Compound, Symmetry, System, Theory, Remark, Result
free-standing 2H-WSe2 monolayer with an adsorbed Ag atom, -, -, rev-vdW-DF2, such values missed their lab check, (+1/0) thermodynamic transition level above the valence band edge 0.33 eV; (+1/0) thermodynamic transition level below the conduction band edge 1.27 eV; position of the +1/0 defect transition level relative to E_vac -4.98 eV; (0/-1) thermodynamic transition level above the valence band edge 1.56 eV; (0/-1) thermodynamic transition level below the conduction band edge 0.04 eV; position of the 0/-1 defect transition level relative to E_vac -3.75 eV
an adatom of F on free-standing monolayer 2H-MoSe2, -, -, r2SCAN+rVV10 with spin–orbit coupling, such values missed their lab check, (+1/0) thermodynamic transition level above the valence band edge 0.10 eV; (+1/0) thermodynamic transition level below the conduction band edge 1.36 eV; position of the +1/0 defect transition level relative to E_vac -5.38 eV; (0/-1) thermodynamic transition level above the valence band edge 0.61 eV; (0/-1) thermodynamic transition level below the conduction band edge 0.85 eV; position of the 0/-1 defect transition level relative to E_vac -4.87 eV
HfZrO4, "Cmmm, no. 65", C dopant on a Zr site, hybrid DFT (HSE06), the host's gap may be too narrow, (0/-2) thermodynamic transition level above the valence band edge 4.60 eV; (0/-2) thermodynamic transition level below the conduction band edge 0.72 eV
corundum-type Ga2O3, -, Sb dopant on a Ga site, DD-RSH-CAM, the host's gap may be too wide, (+2/0) thermodynamic transition level above the valence band edge 4.89 eV; (+2/0) thermodynamic transition level below the conduction band edge 1.01 eV
4H-SiC, -, "N in an interstitial position, lowest formation energy configuration for each q", hybrid DFT (HSE06), not checked against measurements, (+1/0) thermodynamic transition level above the valence band edge 0.89 eV; pressure coefficient of the (+1/0) charge transition level with respect to the valence band edge 6 meV/GPa; pressure coefficient of E_C − ε(+1/0) -3 meV/GPa
sellaite (MgF2), -, As dopant on a Mg site, DD-RSH-CAM, an unsure finite-size correction; a charge may not be stable; the host's gap may be too wide, (-4/-5) thermodynamic transition level above the valence band edge 13.07 eV; (-4/-5) thermodynamic transition level below the conduction band edge 1.14 eV
BN, "F-43m, no. 216", "Cr dopant on a B site, lowest formation energy configuration for each q", DD-r2SCAN, not checked against measurements, (0/-1) thermodynamic transition level above the valence band edge 4.78 eV; pressure coefficient of the (0/-1) charge transition level with respect to the valence band edge 9 meV/GPa; pressure coefficient of E_C − ε(0/-1) -6 meV/GPa
zincblende GaAs, -, "F dopant on an As site, lowest formation energy configuration for each q", DFT (r2SCAN), -, (+2/0) thermodynamic transition level above the valence band edge 0.28 eV; pressure coefficient of the (+2/0) charge transition level with respect to the valence band edge -67 meV/GPa; pressure coefficient of E_C − ε(+2/0) 178 meV/GPa
zincblende InP, "F-43m, no. 216", "H in an interstitial position paired with H in an interstitial position, lowest formation energy configuration for each q", DD-r2SCAN, the pair may not be bound, (+2/0) thermodynamic transition level above the valence band edge 0.15 eV; pressure coefficient of the (+2/0) charge transition level with respect to the valence band edge -71 meV/GPa; pressure coefficient of E_C − ε(+2/0) 159 meV/GPa
2H-WS2, -, Ag dopant on a W site, r2SCAN+rVV10 with HSE06 band edges, less sure for a partly filled d or f shell, (+1/0) thermodynamic transition level above the valence band edge 0.14 eV; (+1/0) thermodynamic transition level below the conduction band edge 1.44 eV; (0/-1) thermodynamic transition level above the valence band edge 0.55 eV; (0/-1) thermodynamic transition level below the conduction band edge 1.03 eV
O on S's site in free-standing monolayer 1T-PtS2, -, -, dielectric-dependent range-separated hybrid r2SCAN, such values missed their lab check, (+1/0) thermodynamic transition level above the valence band edge 0.10 eV; (+1/0) thermodynamic transition level below the conduction band edge 3.06 eV; position of the +1/0 defect transition level relative to E_vac -7.16 eV
monoclinic HfO2, P21/c, "interstitial Ti, net spin 1 μB at charge +1 and 0 μB at charge 0", hybrid DFT (HSE06), the spin is unsure, (+1/0) thermodynamic transition level above the valence band edge 4.96 eV; (+1/0) thermodynamic transition level below the conduction band edge 0.76 eV
substitutional Ru on the Pt site in freestanding 1T-PtSe2 monolayer, -, -, r2SCAN+rVV10 with spin–orbit coupling, such values missed their lab check, (-1/-2) thermodynamic transition level above the valence band edge 1.89 eV; (-1/-2) thermodynamic transition level below the conduction band edge -0.50 eV; position of the -1/-2 defect transition level relative to E_vac -3.86 eV
substitutional Se on the Sn site in freestanding 1T-SnSe2 monolayer, -, -, r2SCAN+rVV10 with spin–orbit coupling, one charge is never the lowest in HSE06 (negative U); an unsure charge correction; such values missed their lab check, (+2/+1) thermodynamic transition level above the valence band edge 0.00 eV; (+2/+1) thermodynamic transition level below the conduction band edge 1.07 eV; position of the +2/+1 defect transition level relative to E_vac -6.29 eV
α-As2Te3, -, H in an interstitial position, DD-RSH-CAM, "a lower state may be missing; spin-orbit coupling matters here, and is left out; this method missed its lab check", (+1/-1) thermodynamic transition level above the valence band edge 0.33 eV; (+1/-1) thermodynamic transition level below the conduction band edge 0.27 eV
substitutional Be on the Sn site in freestanding 1T-SnS2 monolayer, -, -, dielectric-dependent range-separated hybrid r2SCAN, the same atoms are lower as another defect; such values missed their lab check, (+2/+1) thermodynamic transition level above the valence band edge 1.27 eV; (+2/+1) thermodynamic transition level below the conduction band edge 2.32 eV; position of the +2/+1 defect transition level relative to E_vac -6.76 eV; (+1/0) thermodynamic transition level above the valence band edge 1.43 eV; (+1/0) thermodynamic transition level below the conduction band edge 2.16 eV; position of the +1/0 defect transition level relative to E_vac -6.60 eV